| Formula | System | Functional | Remark | Result |
|---|---|---|---|---|
| amorphous In-Ga-Zn oxide (In:Ga:Zn = 2:1:3) | In atom (with a share of the trapped electrons; neighbours O at 2.18, 2.24, 2.30 and 2.30 Å; nearest metal Zn at 3.05 Å; 1.75 Å from the defect) at an O vacancy (charge 0; the missing O was bonded to 2 In and 1 Zn; nearest metals In at 1.7 Å, In at 2.2 Å, Zn at 2.4 Å, In at 3.0 Å and In at 3.1 Å) | LAK on r²SCAN geometries | such values missed their lab check, which had only other elements; a learned potential made the glass | ¹¹⁵In quadrupolar coupling constant C_Q -203 MHz; η_Q 0.48 |
| amorphous ternary oxide containing indium and zinc in a mole ratio of 5 to 1 | In atom (bonded to 5 O; 3.17 Å from the defect) at interstitial H (charge +1; as a hydroxyl; nearest metals In at 2.7 Å, Zn at 2.7 Å, In at 2.8 Å, In at 2.9 Å and In at 3.2 Å) | DFT (r2SCAN) | such values missed their lab check, which had only other elements; a learned potential made the glass; includes a lasting rearrangement of the glass | ¹¹⁵In quadrupolar coupling constant C_Q 279 MHz; η_Q 0.45 |
| amorphous ternary oxide containing indium and zinc in a mole ratio of 1 to 3 | In atom (bonded to 6 O at 2.08 to 2.34 Å), defect-free quenched configuration #5 | r²SCAN with semicore states | such values missed their lab check, which had only other elements; a learned potential made the glass | ¹¹⁵In quadrupolar coupling constant C_Q -229 MHz |
| amorphous 3:2:1 indium-gallium-zinc oxide | In atom (bonded to 6 O at 2.08 to 2.65 Å), defect-free quenched configuration #6 | r²SCAN with semicore states | such values missed their lab check, which had only other elements; a learned potential made the glass; the sign means little, as η is near 1 | ¹¹⁵In quadrupolar coupling constant C_Q 163 MHz |
| amorphous ternary oxide containing indium and zinc in a mole ratio of 2 to 1 | In atom (bonded to 6 O; 2.80 Å from the defect) at an O vacancy with one H 2.5 Å away (charge -1; as H on metal; the missing O was bonded to 4 In; the metals nearest to the vacant site are In at 1.6 Å, In at 1.9 Å, In at 2.4 Å, In at 2.6 Å and Zn at 3.6 Å) | LAK on r²SCAN geometries | such values missed their lab check, which had only other elements; a learned potential made the glass; it may ionize in a larger cell; metals trap two of the electrons, and in HSE06 such forms are almost never as stable as charge +1 | ¹¹⁵In quadrupolar coupling constant C_Q -163 MHz |
| amorphous In-Ga oxide (In:Ga = 3:1) | In atom (bonded to 5 O; to 6 O without the defect; 2.62 Å from the defect) at interstitial H (charge +1; as a hydroxyl; nearest metals In at 2.6 Å, In at 2.6 Å, In at 2.6 Å, In at 2.8 Å and In at 3.2 Å) | HSE06 on r²SCAN geometries | such values missed their lab check, which had only other elements; a learned potential made the glass; includes a lasting rearrangement of the glass | ¹¹⁵In quadrupolar coupling constant C_Q 199 MHz |
| amorphous ternary oxide containing indium and zinc in a mole ratio of 1 to 2 | In atom (with a share of the trapped electrons; neighbours O at 2.22, 2.23 and 2.26 Å; nearest metal Zn at 2.87 Å; 4.03 Å from the defect) at an O vacancy holding one H (charge -1; as H on metal; the missing O was bonded to 4 Zn; nearest metals Zn at 1.7 Å, Zn at 1.8 Å, Zn at 2.3 Å, Zn at 3.2 Å and Zn at 3.4 Å) | DFT (r2SCAN) | such values missed their lab check, which had only other elements; a learned potential made the glass; it may ionize in a larger cell; metals trap two of the electrons, and in HSE06 such forms are almost never as stable as charge +1; includes a lasting rearrangement of the glass; the sign means little, as η is near 1 | ¹¹⁵In quadrupolar coupling constant C_Q -232 MHz; η_Q 0.94 |
| amorphous In-Ga-Zn oxide (In:Ga:Zn = 3:1:1) | In atom (bonded to 5 O at 2.02 to 2.31 Å), defect-free, quenched sample 7 | LAK on r²SCAN geometries | such values missed their lab check, which had only other elements; a learned potential made the glass | ¹¹⁵In quadrupolar coupling constant C_Q 248 MHz |
| amorphous 5:1:3 indium-gallium-zinc oxide | In atom (bonded to 5 O; 3.03 Å from the defect) at an O vacancy holding two H (charge 0; as two H on metals; the missing O was bonded to 2 In and 2 Zn; nearest metals In at 2.1 Å, Zn at 2.3 Å, In at 2.4 Å, Zn at 2.6 Å and Zn at 3.7 Å) | LAK on r²SCAN geometries | such values missed their lab check, which had only other elements; a learned potential made the glass | ¹¹⁵In quadrupolar coupling constant C_Q 248 MHz |
| amorphous InGaZnO4 with a low mass density of 5.24 g cm⁻³ | In atom (bonded to 5 O; 3.49 Å from the defect) at an O vacancy with one H 2.5 Å away (charge -1; as H on metal; the missing O was bonded to 1 In and 2 Zn; the metals nearest to the vacant site are Zn at 1.2 Å, In at 1.9 Å, Zn at 2.8 Å, Ga at 3.1 Å and Ga at 3.4 Å) | HSE06 on r²SCAN geometries | such values missed their lab check, which had only other elements; a learned potential made the glass; metals trap two of the electrons, and in HSE06 such forms are almost never as stable as charge +1 | ¹¹⁵In quadrupolar coupling constant C_Q -313 MHz |
| amorphous 10:1:1 indium-gallium-zinc oxide | In atom (bonded to 6 O; 3.27 Å from the defect) at interstitial H (charge -1; as a hydroxyl; nearest metals In at 2.7 Å, In at 2.8 Å, Zn at 2.9 Å, In at 3.2 Å and In at 3.3 Å) | DFT (r2SCAN) | such values missed their lab check, which had only other elements; a learned potential made the glass; it may ionize in a larger cell; metals trap two of the electrons, and in HSE06 such forms are almost never as stable as charge +1 | ¹¹⁵In quadrupolar coupling constant C_Q 236 MHz; η_Q 0.47 |
| amorphous 1:2:1 indium-gallium-zinc oxide | In atom (bonded to 5 O; 3.58 Å from the defect) at an O vacancy (charge 0; the missing O was bonded to 1 In and 2 Ga; nearest metals Ga at 1.5 Å, Ga at 1.6 Å, In at 2.3 Å, Zn at 2.9 Å and Zn at 2.9 Å) | LAK on r²SCAN geometries | such values missed their lab check, which had only other elements; a learned potential made the glass | ¹¹⁵In quadrupolar coupling constant C_Q 274 MHz |
| amorphous In2O3 | In atom (bonded to 5 O; 2.68 Å from the defect) at interstitial H (charge +1; as a hydroxyl; nearest metals In at 2.6 Å, In at 2.7 Å, In at 2.8 Å, In at 2.9 Å and In at 2.9 Å) | DFT (r2SCAN) | such values missed their lab check, which had only other elements; a learned potential made the glass | ¹¹⁵In quadrupolar coupling constant C_Q -120 MHz; η_Q 0.16 |
| amorphous ternary oxide containing indium and gallium in a mole ratio of 2 to 1 | In atom (bonded to 6 O at 2.12 to 2.34 Å), defect-free quenched configuration #8 | r²SCAN with semicore states | such values missed their lab check, which had only other elements; a learned potential made the glass | ¹¹⁵In quadrupolar coupling constant C_Q -245 MHz |
| amorphous ternary oxide containing indium and gallium in a mole ratio of 1 to 5 | In atom (bonded to 6 O at 2.08 to 2.34 Å), defect-free quenched configuration #8 | LAK on r²SCAN geometries | such values missed their lab check, which had only other elements; a learned potential made the glass | ¹¹⁵In quadrupolar coupling constant C_Q 234 MHz |
| amorphous 2:3:1 indium-gallium-zinc oxide | In atom (with a share of the trapped electrons; neighbours O at 2.09, 2.24 and 2.26 Å; nearest metal Zn at 2.54 Å; 1.81 Å from the defect) at an O vacancy (charge 0; the missing O was bonded to 2 In, 1 Ga and 1 Zn; nearest metals Zn at 1.4 Å, In at 1.8 Å, In at 2.3 Å, Ga at 2.7 Å and Ga at 3.8 Å) | LAK on r²SCAN geometries | such values missed their lab check, which had only other elements; a learned potential made the glass | ¹¹⁵In quadrupolar coupling constant C_Q -434 MHz; η_Q 0.50 |